Calculations on a Si dangling-bond center (•Si≡N3) with its Si replaced by As near the interface between SiO2 and the underlying Si3N4 (z = 2.0 Å into amorphous Si3N4, with z = 0 at interface 1) with DFT (r2SCAN) (remark: one site in one model; the glass itself may hold the carrier; the defect moves or rebonds away from this site; the same calculation in HSE06 missed its lab check) yield a thermodynamic transition level ε(0/-2) relative to the valence band maximum of amorphous Si3N4 of 3.11 eV.